First-principles data

SnSi₂Ge₃ in I-4m2, No. 119, (1 0 0) surface plane, H-capped slab of thickness 6.1 Å
functional: HSE06@PBE
calculated E_g: 1.68 eV

vacancy-ordered double perovskite Rb₂SnCl₆ in Fm-3m, No. 225, (1 1 1) surface plane, slab thickness = 5.8 Å
functional: PBE0@PBE
valence band maximum below the vacuum level: 8.31 eV

SnO₂ in P3₂21, No. 154, (0001) surface plane, slab thickness = 6.4 Å
functional: HSE06@PBE
valence band maximum below the vacuum level: 9.33 eV
observed: SnO2 (P42/mnm): ionisation energy = 7.9 eV

Na₂ZnSnO₄ in C2/m, No. 12, (0 1 0) surface plane, slab thickness = 6.3 Å
functional: PBEsol+D3
calculated minimum direct band gap: 1.497 eV

HfZrN₂ in P4/mmm, No. 123
functional: PBE
elastic stiffness coefficient c13: 112.9 GPa
elastic stiffness coefficient c33: 562.0 GPa
elastic stiffness coefficient c44: 117.4 GPa
Poisson's ratio (Voigt–Reuss–Hill average): 0.253
polycrystalline longitudinal sound velocity: 6.687 km/s
v_t (polycrystal): 3.843 km/s

GeSiO₄ in I4₁md, No. 109, (1 1 0) surface plane, slab thickness = 8.6 Å
functional: PBE
electron affinity χ: 5.52 eV

GaAl₄P₅ in I-4m2, No. 119, (1 0 0) surface plane, slab thickness = 7.8 Å
functional: r²SCAN
electron affinity χ: 4.26 eV

CoHf, (110) thin film, around 9 Å in thickness
functional: PBE
calculated E_g: 0.00 eV

Al₄TeSeS₂ in P3m1, No. 156, neutral vacant aluminum site (site 1 of 4), periodic cell with 32 atoms
functional: PBE+D3(BJ)
mean outward relaxation of the nearest neighbours around the defect: -0.414 Å
greatest distance moved by any host atom: 0.903 Å

Ga₂InAsSb₂ in P3m1, No. 156, (11-20) surface plane, slab thickness = 4.3 Å
functional: PBEsol
average nearest-neighbour interatomic distance: 2.547 Å
film thickness (nucleus to nucleus): 3.183 Å
min. internuclear distance: 2.403 Å

ScSi2TaO8 in I-4m2, neutral O vacancy (site 1 of 2), 36-atom cell, from the pure elements
functional: LDA
remark: doubtful: it includes the strain energy of another functional's geometry
E_f: 6.17 eV

LuTaO₄ in P2/c, No. 13, (0 0 1) surface plane, slab thickness = 10.5 Å
functional: PBE
electron affinity χ: 2.96 eV